| Formula | Space group | Case | Method | Remark | Result |
|---|---|---|---|---|---|
| Cr3Ti5N8 | P4mm, No. 99 | - | LDA | - | near-Fermi-level density of states (DOS, window half-width ≈ 0.4 eV) 0.579 states/eV per atom; spin polarization P close to the Fermi level 21.04 %; largest on-site spin moment 1.926 Bohr magnetons |
| AlHf2B6 | - | (10-10) film, approximately 9 Å in thickness, {11-20}-oriented in the parent hexagonal frame, niobium in place of the outermost hafnium | r²SCAN | - | near-Fermi-level density of states (DOS, window half-width ≈ 0.2 eV) 0.302 states/eV per atom |
| Nb5BGe3 | P6_3/mcm, No. 193 | - | PBEsol | - | near-Fermi-level density of states (DOS, window half-width ≈ 0.4 eV) 0.481 states/eV per atom |
| Au4MnY | P4/mmm, No. 123 | - | HSE06 | - | calculated energy band gap 0.00 eV |
| Pb7MgSe8 | C2/m, No. 12 | - | r²SCAN+rVV10 | doubtful: it includes the strain energy of another functional's geometry | formation enthalpy -0.77 eV/atom |
| Ti2VPd8 | C2/m | (001) surface, 11.9 Å film | PBEsol | - | specific surface energy 2.08 J/m² |
| CaZn3Al | I4mm | (100) surface, 6.2 Å film | HSE06 | - | electron work function 3.70 eV |
| Zr2Y3N4 | P-3m1, No. 164 | neutral Zr antisite on the Y site (6-fold site), 36-atom host supercell, chemical potentials taken from the elemental phases | PET-OMat-S (machine-learned potential) | - | formation enthalpy 0.25 eV |
| Zn2AgCu3Si2Te8 | C2, No. 5 | - | SevenNet-l3i5 (machine-learned potential) | - | bulk modulus 45 GPa |
| Co4IrZr | F-43m, No. 216 | Rh at the Co position, substituted fraction x = 1/16 | LDA | - | near-Fermi-level density of states (DOS, window half-width ≈ 0.4 eV) 1.379 states/eV per atom; spin polarization P close to the Fermi level -48.70 %; total spin moment ms of the cell 21.71 Bohr magnetons; largest on-site spin moment 1.378 Bohr magnetons |
| ScYSe2(11-20) surface | R3m, No. 160 | 3.8 Å thin film | LDA | - | near-Fermi-level density of states (DOS, window half-width ≈ 0.2 eV) 0.910 states/eV per atom |
| Al6PAsSb4 | P1 | Sn substituting for Al (site 6 of 6), 1 in 24 | PBEsol | doubtful | ΔE_sub 1.24 eV |
| TiLaNaO4(100) surface | P4/nmm, No. 129 | 3.7 Å thin film | PBEsol | - | ionization energy 5.69 eV |
| In4GaAs4Sb | I-4m2 | (100) surface, 6.5 Å film | r²SCAN | - | conduction band minimum below the vacuum level 4.51 eV |
| CrNa3O4 | I-42m, No. 121 | - | PBEsol | - | second-order elastic constant C13 43.57 GPa; second-order elastic constant C33 56.56 GPa; second-order elastic constant C44 26.33 GPa; largest on-site spin moment 0.781 Bohr magnetons; VRH Poisson's ratio 0.340; polycrystalline longitudinal elastic wave velocity vl 5.297 km/s |
| Ti2Fe3Pt4 | C2/m | - | MACE-MPA-0 (machine-learned potential) | - | formation enthalpy -0.55 eV/atom |